DFT results

Ta3Nb2N5 (P-6m2), neutral Ta-on-Nb antisite, 40-atom cell by r2SCAN → density of states within about 0.4 eV of the Fermi level 0.074 states/eV per atom
Ag1 Ga2 Sc8 (110) surface (C2/m), 13.3-Å-thick slab by PBEsol → surface energy 1.48 J/m2
Ba3 In2 O4 S2 (I4/mmm), neutral S vacancy, 33-atom simulation cell by PBEsol (remark: doubtful) → net spin moment of the cell 0.312 μB, largest spin moment on one atom 0.029 μB
O4 Ta1 Zr1 (001) surface (P21/c), 5.3-Å-thick slab by LDA (remark: doubtful: it includes the strain energy of another functional's geometry) → surface energy 1.53 J/m2